DFT results

Q: What does DFT (r2SCAN) give for La3Y2Si5 (space group #12)?
A: The formation energy per atom is -0.79 eV per atom.

Q: What does r²SCAN+rVV10 give for Cu2Mo2S5 (space group #4)?
A: The cell volume per atom is 17.9 Å³ per atom.

Q: What does r²SCAN+rVV10 give for NaScTe2 (space group P-3m1)?
A: The bulk modulus B is 37 GPa.

Q: What does r²SCAN+rVV10 give for ZrSnS3 (space group #62)?
A: The net spin moment is 0.00 Bohr magnetons per atom.

Task: estimate the DFT (r2SCAN) result for WCr2Be4B4 (space group #139) (without spin polarization).
Answer: cell volume per atom 8.1 Å³ per atom

Task: estimate the DFT (r2SCAN) result for Cu2RuO4 (space group #2).
Answer: cell volume per atom 10.6 Å³ per atom

Q: What does DFT (r2SCAN) give for Li6Cu5AuAs2OCl2 (space group #123)?
A: The G-modulus is 25 GPa and the elastic modulus is 66 GPa.

Q: What does DFT (r2SCAN) give for Na2Be2Ni7ScAl12O36 (space group P3)?
A: The bulk modulus B is 203 GPa.

Task: estimate the DFT (r2SCAN) result for BiPtRhIrO6 (space group #66).
Answer: bulk modulus B 221 GPa

Task: estimate the DFT (r2SCAN) result for Cu4Si3 (space group P-3m1).
Answer: formation energy per atom 0.00 eV per atom

Task: estimate the r²SCAN, by a search for non-collinear orders result for Na3Li2Fe3Zr4O15 (space group #189).
Answer: total magnetic moment allowing for noncollinear order 0.00 μB per formula unit

Task: estimate the r²SCAN+U result for Na2CuSiO4 (space group #84).
Answer: cell volume per atom 12.4 Å³ per atom